Calculated properties

## Br2FY in P63/mmc, 2D slab, layer number N = 1
HSE06+D3 results
cleavage energy: 0.15 J/m2

## CaPS3 in R-3, 2D slab, 2 monolayers
HSE06+D3 results
cleavage energy: 0.19 J/m2

## Mo3Nb2S7Se3 in Cm, 2D slab, layer number N = 1
rVV10 results
cleavage energy: 0.48 J/m2

## C3NH5Br in P-1, 2D slab, layer number N = 1
rVV10 results
cleavage energy: 0.33 J/m2

## CaITeTl in R3m, 2D slab, layer number N = 1
rVV10 results
cleavage energy: 0.41 J/m2

## HfPt3S8 in C2/m, 2D slab, 2 monolayers
MACE-MPA-0+D3(BJ) (machine-learned potential) results
cleavage energy: 0.56 J/m2

## GeSe in R-3m, 2D slab, 3 monolayers
rVV10 results
cleavage energy: 0.60 J/m2

## NbSeTi in P4/nmm, 2D slab, layer number N = 1
r²SCAN+rVV10 results
cleavage energy: 0.51 J/m2

## α-OSn, 2D slab, 3 monolayers
r²SCAN+D3(BJ) results
cleavage energy: 0.50 J/m2

## MgMn2Cl6 in C2/m, sheet, 2 layers
rVV10 results
remark: not the ground state
cleavage energy: 0.26 J/m2

## GaHgITe in P3m1, 2D slab, 3 monolayers
r²SCAN+rVV10 results
cleavage energy: 0.29 J/m2

## Cl4NaOTa in C2/m, 2D slab, layer number N = 1
r²SCAN+D3(BJ) results
cleavage energy: 0.21 J/m2

## AsS2 in C2, sheet, 2 layers
rVV10 results
cleavage energy: 0.39 J/m2

## BrRhTe in P21/m, 2D slab, layer number N = 1
r²SCAN+D3(BJ) results
cleavage energy: 0.34 J/m2

## As in P-3m1, sheet, 2 layers
r²SCAN+D3(BJ) results
cleavage energy: 0.33 J/m2

## GaI4Y in C2/m, 2D slab, 2 monolayers
rVV10 results
cleavage energy: 0.25 J/m2

## Au2BrI in P42cm, sheet, 2 layers
PET-OMat-S+D3(BJ) (machine-learned potential) results
cleavage energy: 0.34 J/m2

## ScOBr in Pmmn, sheet, 3 layers
r²SCAN+D3(BJ)-ATM results
cleavage energy: 0.19 J/m2

## Mo2S3Te in Pmc21, 2D slab, 2 monolayers
r²SCAN+rVV10 results
cleavage energy: 0.43 J/m2

## Cu2TeBr6 in R-3, sheet, 2 layers
r²SCAN+D3(BJ) results
cleavage energy: 0.26 J/m2

## VSn4Se10 in C2/m, sheet, 2 layers
r²SCAN+D3(BJ) results
remark: doubtful: the cells may differ in a second way, such as a distortion that only some of them made, so their differences needn't come from the stated change
cleavage energy: 0.31 J/m2

## GeInTe in R-3m, 2D slab, layer number N = 1
PBEsol+D3(BJ) results
cleavage energy: 0.56 J/m2

## SnPt3S8 in P2/m, sheet, 1 layer
r²SCAN+D3(BJ) results
cleavage energy: 0.37 J/m2

## HfS3Se3Sn2 in R3, 2D slab, layer number N = 1
r²SCAN+D3(BJ) results
cleavage energy: 0.29 J/m2